Calculated properties

When MnGe4Te5 (space group I4) is calculated with HISS (remark: not the ground state), the calculated Eg is 0.55 eV.
We ran PET-MAD-S 1.6 (machine-learned potential) on tetragonal ScYSe (space group P4/nmm) and found that its ΔEf is -1.20 eV atom⁻¹.
When alpha-AuTi (biaxially strained by +2% in the (001) plane, cell otherwise fixed) is calculated with HSE06 hybrid DFT, the calculated Eg is 0.00 eV.
When triclinic GaKBr6 (space group P1) is calculated with GGA-PBEsol, the atomic volume is 36.5 Å3/atom.
When La4Ni3PdO10 (space group P-1) is calculated with PET-OMat-S (machine-learned potential), the K0 is 124 GPa.
We ran CAM-B3LYP on tetragonal ZrSr2O2Te2 (space group I4/mmm) and found that its calculated minimum direct band gap is 4.300 eV and its median photon energy hν for optical transitions is 8.875 eV.
We ran vdW-DF-cx on PdPt4 (space group C2/m) (at 4 GPa) and found that its density of electronic states g(E) within roughly 0.2 eV on either side of the Fermi level is 1.801 states/eV per atom.
When monoclinic TaInO4 ((010) plane strained biaxially by -1%) is calculated with DD-RSH-CAM, the calculated Eg is 6.36 eV.
When triclinic CsB3S5 (space group P1) is calculated with HSE06 hybrid DFT, the ΔEf is -0.72 eV atom⁻¹.
We ran PET-OMAD-S (machine-learned potential) on monoclinic Al3Ga2BAs6 (space group Cm) and found that its lowest zone-center optical phonon frequency (negative if imaginary) is 52.33 cm-1.
We ran r2SCAN meta-GGA on MgZn2O3 (space group P3m1) and found that its atomic volume is 11.8 Å3/atom.
When tetragonal Al8PdIrFe6 (space group I4/mmm) is calculated with PET-OMat-S (machine-learned potential), the atomic volume is 12.4 Å3/atom.
When monoclinic ordered Zr0.5Ti0.5B (space group P21/c) is calculated with PET-OMat-S (machine-learned potential), the ΔEf is -0.72 eV atom⁻¹.
We ran GGA-PBEsol on cubic AlHf7N2 (space group Fm-3m) and found that its Poisson's ratio (Hill) is 0.295, its polycrystalline P-wave velocity is 4.594 km/s, its transverse sound velocity vt of the polycrystalline aggregate is 2.477 km/s and its Debye temperature derived from elastic moduli is 318.3 K.
We ran GGA-PBEsol on SiO2 (space group Cc) and found that its electron effective mass m* is 0.56 m_0. When SiO2 (amorphous) is measured, the electron mass is 0.5 m_e (film, tunnelling effective mass, thermally grown thin oxide, Fowler-Nordheim tunnelling).
We ran GGA-PBEsol on cubic GaSc3O (space group Pm-3m) and found that its ΔEf is -1.62 eV atom⁻¹.
When Li2ZnSi (space group F-43m) is calculated with PET-OMAD-S (machine-learned potential), the ΔEf is -0.29 eV atom⁻¹.
When trigonal La2Cs2TeSe3 (space group P3m1) ((11-20) plane strained biaxially by +2%) is calculated with HSE06 hybrid DFT, the calculated minimum direct band gap is 2.739 eV, the hole effective mass (harmonic mean over directions) is 0.671 m_0, the total energy per atom referenced to zero strain is 5.400 meV per atom and the mean in-plane normal stress in the tension-positive convention is 1.136 GPa.
When rhombohedral In2SrO4 (space group R-3m) (cell parameters taken from SrBi2O4) is calculated with r2SCAN+D3(BJ) (remark: doubtful: a control may not isolate what it is meant to, or may not be quite as described), the K0 is 34 GPa.
When trigonal PbScIO6 (space group P312) is calculated with MACE-MPA-0 (machine-learned potential), the K0 is 83 GPa.
We ran HSEsol on triclinic C4H8N10O8 (space group P-1) (pressurized to 1.5 GPa) and found that its calculated minimum direct band gap is 3.769 eV and its hole effective mass (harmonic mean over directions) is 4.292 m_0.
When VMo2Se2Te4 (space group P3m1) (on the lattice of HfMo2Se2Te4) is calculated with HISS, the calculated Eg is 0.00 eV.
When tetragonal ZnRuY2C (space group P4/mmm) is calculated with PET-OMat-S (machine-learned potential), the atomic volume is 19.1 Å3/atom.
When trigonal OsLaSbO6 (space group P312) is calculated with r2SCAN meta-GGA, the net magnetic moment μ is 0.22 μB/atom.
When tetragonal MnCs2F4 (space group I4/mmm) is calculated with GGA-PBEsol (remark: not the ground state), the ΔEf is -2.57 eV atom⁻¹.
We ran MACE-MPA-0 (machine-learned potential) on cubic NiSr3O4 (space group Pm-3m) (remark: not the ground state) and found that its K0 is 86 GPa.
When cubic InNi2 (space group Fd-3m) is calculated with rSCAN (remark: doubtful: it includes the strain energy of another functional's geometry), the energy per atom referenced to the P63/mmc structure is 3.26 meV per atom.
When orthorhombic Sb4N6O (space group Pnnm) is calculated with r2SCAN+D4, the hole effective mass (harmonic mean over directions) is 4.079 m_0.
We ran r2SCAN meta-GGA on monoclinic Sc2Ge2Te7 (space group C2/m) and found that its density of electronic states g(E) within roughly 0.4 eV on either side of the Fermi level is 0.429 states/eV per atom.
When trigonal MgCd5SSe5 (space group P3m1) is calculated with DFT-LDA, the ΔEf is -0.68 eV atom⁻¹.
When X2-Sc2SiO5 (biaxially strained by +1.5% in the (001) plane, cell otherwise fixed) is calculated with r2SCAN meta-GGA, the total energy per atom referenced to zero strain is 5.579 meV per atom and the mean in-plane normal stress in the tension-positive convention is 5.394 GPa.
When trigonal Zn5MgS4Se2 (space group P3m1) (pressurized to 3 GPa) is calculated with GW (G0W0 from HSE06), the calculated minimum direct band gap is 3.450 eV.